Simulation summary

An O atom (neighbours Ga at 1.85 Å (which has 3 O), Zn at 2.04 Å (5 O), Zn at 2.06 Å (4 O), Zn at 2.09 Å (4 O); 2.77 Å from the defect) at an O vacancy (charge +1; the missing O was bonded to 2 In and 1 Ga; nearest metals Ga at 1.9 Å, In at 1.9 Å, In at 2.5 Å, Zn at 3.2 Å and In at 3.5 Å) in InGaZnO4 (amorphous, low density, 5.53 g/cm³) was studied in HSE06 on r²SCAN geometries (remark: not checked against measurements; a learned potential made the glass; this form is never the stable one in HSE06), where its contact hyperfine parameter for O-17 equals -53.7 MHz, its ¹⁷O hyperfine tensor eigenvalue closest to zero equals -40.5 MHz, its ¹⁷O hyperfine tensor eigenvalue of second-largest magnitude equals -40.8 MHz and its principal value of A(¹⁷O) with the largest magnitude equals -79.8 MHz.